Al3Pd5 in Pbam by r²SCAN -> enthalpy of formation -0.9 eV per atom
Ti6InBi in Pm-3 by PBEsol -> enthalpy of formation -0.2 eV per atom
CuPS in Pnma by r²SCAN -> enthalpy of formation -0.3 eV per atom
Cd2MgTe4Zn in I-4 by r2SCAN+rVV10 -> enthalpy of formation -0.6 eV per atom
BaNb2O11P2 in R-3m by r²SCAN -> enthalpy of formation -2.8 eV per atom
Al2B2CaO7 in R-3c by r2SCANh -> enthalpy of formation -3.1 eV per atom
CdLaNi in Cmcm by PBEsol -> enthalpy of formation -0.3 eV per atom
L12 Pt3In in Pm-3m by r²SCAN -> enthalpy of formation -0.4 eV per atom